First-principles data

With r2SCAN, we obtain for Mg4Pd2AgAu (R-3m) an average atomic basin volume of magnesium from Bader analysis of 5.7 Å3, an average atomic basin volume of palladium from Bader analysis of 27.1 Å3, an average atomic basin volume of silver from Bader analysis of 26.1 Å3 and an average atomic basin volume of gold from Bader analysis of 30.2 Å3. Calculations on YPt2Al3 (P6/mmm, No. 191) with r2SCAN yield an average atomic basin volume of yttrium from Bader analysis of 15.5 Å3, an average atomic basin volume of platinum from Bader analysis of 31.9 Å3 and an average atomic basin volume of aluminum from Bader analysis of 8.8 Å3. Calculations on Ag13Al2 (P-1, No. 2) with r2SCAN yield an average atomic basin volume of silver from Bader analysis of 17.7 Å3 and an average atomic basin volume of aluminum from Bader analysis of 12.0 Å3. Calculations on BiAlGeO5 (Pbam) with r2SCAN yield an average atomic basin volume of bismuth from Bader analysis of 16.2 Å3, an average atomic basin volume of aluminum from Bader analysis of 3.2 Å3, an average atomic basin volume of germanium from Bader analysis of 7.2 Å3 and an average atomic basin volume of oxygen from Bader analysis of 12.6 Å3.